Simulation summary

Crystal  Symmetry  Case  Functional  Remark  Electron affinity [eV]
Au2SnF8  -  2D sheet  DFT-HSE06  -  7.03
AsP3  Cm  2D sheet, layer count 4  r2SCAN+rVV10  doubtful  5.17
AcHO2  P21/m  (100) surface, 13.0 Å film  BEEF-vdW  -  1.99
α-osmium tetraphosphide  -  (010)-oriented surface, d_slab = 14.0 Å  DFT-r2SCAN  -  4.96
SnGeSiO6  P312  (11-20)-oriented surface, d_slab = 7.2 Å  r2SCAN-L  doubtful: the cells may differ in a second way, such as a distortion that only some of them made, so their differences needn't come from the stated change  5.41
HgLiFrSe2  I-4m2  (100)-oriented surface, d_slab = 8.8 Å  DFT-HSE06  -  3.19
ordered MoS1.25Se0.5Te0.25  -  Cl on the Se site (site 2 of 2) in a sheet, 1/8 substitution  HSEsol  doubtful  3.69
Sc4GeO8  C2/m  (100)-oriented surface, d_slab = 5.0 Å  DFT-r2SCAN  -  3.05
RaI4  P-1  (100) surface, 11.6 Å film  DFT-PBEsol  -  4.06
ordered Mg0.5Hg0.5I  R-3m  (11-20)-oriented surface, d_slab = 12.3 Å  optPBE-vdW  -  3.48
ordered Mg0.25Hg0.75Se0.25Te0.75  R3m  (11-20)-oriented surface, d_slab = 4.5 Å  DFT-PBEsol  -  3.76
ordered In0.2Ga0.4Al0.4P  Cm  (010)-oriented surface, d_slab = 3.9 Å  DFT-r2SCAN  -  3.62
MgV2O2F8  -  neutral F vacancy (site 2 of 3) in a sheet, 26-atom cell  HSE03  doubtful  6.90
beta-NaFeO2-type magnesium tin nitride  -  (100)-oriented surface, d_slab = 5.9 Å  DFT (LDA)  -  4.33
HgRbF2Br  P21/m  (010)-oriented surface, d_slab = 7.3 Å  DFT-HSE06  -  3.28
ordered Si0.5Sn0.5  Pmna  (100)-oriented surface, 8.3 Å slab, dangling bonds saturated with H  DFT (LDA)  -  3.75
ordered GaSe0.5S0.5  R3m  2D sheet, layer count 3  PBEsol+D3(BJ)+SOC  doubtful  3.74
SnZnSeTe  -  neutral Sn-on-Zn antisite in a sheet, 36-atom cell  DFT-r2SCAN  doubtful  4.67
ordered ZnS0.8Te0.2  I-4  (100)-oriented surface, d_slab = 4.3 Å  DFT-PBEsol  -  3.93
Sn2PtS6  C2/m  sheet, 2 layers  optB86b-vdW  -  4.98
Si2CSn  Fmm2  (100)-oriented surface, d_slab = 9.2 Å  DFT-r2SCAN  -  4.19
Zn2HgBeS4  R3m  (11-20)-oriented surface, d_slab = 3.8 Å  vdW-DF2  -  4.20
TlPbCsBr6  P312  (11-20)-oriented surface, d_slab = 11.3 Å  r2SCAN+rVV10  -  4.85
HgSbP  P3m1  (11-20)-oriented surface, d_slab = 9.6 Å  DFT-HSE06  -  4.03
SnLiCsCl6  P312  (11-20)-oriented surface, d_slab = 9.8 Å  DFT-PBEsol  -  5.06
Zn2MgSSe2  Imm2  (100)-oriented surface, d_slab = 9.9 Å  N12  -  3.34
Al2Ga2BAs5  R3m  (11-20)-oriented surface, d_slab = 5.8 Å  HISS  -  4.56
thallium oxychloride  Pmmn  2D sheet, 1-layer-thick film  DFT (LDA)  -  6.48
Al2InSb3  Imm2  (010)-oriented surface, d_slab = 20.0 Å  HSE03  -  3.99
Bi2Sb4S4Te5  -  sheet  DFT-r2SCAN  -  4.52
Sr2Sb2Te  I4/mmm  (100) surface, 4.3 Å film  DFT-HSE06  -  3.02
AgLuTe2  P-3m1  (11-20)-oriented surface, d_slab = 10.6 Å  DFT-HSE06  -  3.88